DFT results

* LiBeSnPN4 in I-4: a search for other structures (r2SCAN, from learned potentials' guesses) energy of the lowest competing structure found in a search relative to this crystal 13 meV per atom
* CuTi2O5 in C2/m: r2SCAN+U theoretical density 4.34 g cm⁻³
* L10 PdAu (101) surface in P4/mmm, sites: 1: RPA, on RPBE's structures RPA adsorption energy of OH 0.78 eV
* SrBi2O6 in P-31m: HSE ΔEf -1.31 eV per atom
* Nb10O23 in C2/m: r²SCAN largest site-resolved magnetic moment 0.14 Bohr magnetons, magnetization 0.03 T, magnitude of the spin polarisation P at the Fermi energy 11 %
* TaVO5 in P2_1/c: r2SCAN+U+rVV10 ΔEf -2.73 eV per atom
* hafnium pyroarsenate (100) surface in C2: r²SCAN specific surface energy 0.93 J m-2
* Ni3PdAu2 in C2/m, (001) surface: RPBE DFT-RPBE adsorption energy Ead of molecularly adsorbed O2 -0.09 eV